First-principles data

| crystal | symmetry | case | theory | result |
|---|---|---|---|---|
| Ba2IrCu | R3m | - | r²SCAN+SOC | ΔEf -0.2 eV/atom |
| GeSi₂ | P3̄m1, #164 | under biaxial strain of -0.5% in the (0001) plane | r²SCANh | theoretical band gap Eg 1.1 eV |